{"formula": "single Pt atom on suspended 1H-MoS₂ monolayer with a nearest opposite-face pair of S vacancies at 4% biaxial tension", "xc": "RPBE on r2SCAN+rVV10 geometries", "remark": "the same calculation in r2SCAN+rVV10 missed its lab check; may not be converged", "relative energy of the permeation transition state (reference: isolated atom) [eV]": -4.06, "transition-state energy of through-layer migration, adatom on the pristine layer as reference [eV]": -1.64}
{"formula": "one Cl atom on free-standing graphene with a single C vacancy whose 3 rim atoms are replaced by N", "xc": "HSE06-D3(BJ) on r2SCAN+rVV10 geometries", "remark": "r2SCAN+rVV10 missed the one such barrier measured; bonds of the sheet break open; partly strain, at r2SCAN+rVV10's lattice constant", "transition-state energy ETS for penetration (isolated-atom reference) [eV]": 4.45, "saddle-point energy for passage through the sheet, referenced to ½ Cl₂ [eV]": 5.77, "relative energy of the penetration transition state, pristine-sheet adatom reference [eV]": 5.13}
{"formula": "one Ca atom on substrate-free graphene with a V6 hole (one C6 ring removed) and one F attached to each of its 6 rim atoms", "xc": "RPBE on r2SCAN+rVV10 geometries", "remark": "the same calculation in r2SCAN+rVV10 missed its lab check", "relative energy of the permeation transition state (reference: isolated atom) [eV]": -0.98, "transition-state energy of through-layer migration, adatom on the pristine layer as reference [eV]": -0.63}
{"formula": "one F atom on free-standing graphene with a divacancy whose 4 rim atoms are replaced by N", "xc": "HSE06-D3(BJ) on r2SCAN+rVV10 geometries", "remark": "r2SCAN+rVV10 missed the one such barrier measured; partly strain, at r2SCAN+rVV10's lattice constant", "transition-state energy ETS for penetration (isolated-atom reference) [eV]": 0.59, "saddle-point energy for passage through the sheet, referenced to ½ F₂ [eV]": 1.34, "relative energy of the penetration transition state, pristine-sheet adatom reference [eV]": 1.83}